Simulation summary

Task: estimate the r²SCAN+rVV10//rev-vdW-DF2 result for RhCp(CO)2 adsorbed on Rh(111) precovered with 5.1 H per nm² (surface cell area 1.57 nm²) (remark: the same calculation in rev-vdW-DF2 missed its lab check on clean surfaces; the slab's lower magnetic state isn't used).
Answer: surface binding energy of the adsorbate, Eb (negative if bound) -3.62 eV